DFT results

crystal; case; theory; final number of sulfur vacancies (V_S); final number of tungsten vacancies (V_W); number of surviving interstitials, off-site atoms and antisites; number of atoms relocated to another lattice site of their own species; distance between the initial and final positions of the primary knock-on atom (PKA) [angstrom]
WS2; struck W lattice atom, 2H stacking, CN = 6 (S), 150-atom cell, 0 K, cell parameters from r2SCAN+rVV10, launched in the [-1 0.5 0.5 0.29] direction, 24° off the nearest bond, miss distance 1.0 Å from the S atom 2.2 Å in front, one MD trajectory, 20.6 eV PKA; r²SCAN molecular dynamics; 0.00; 1; 1; 0.00; 3.0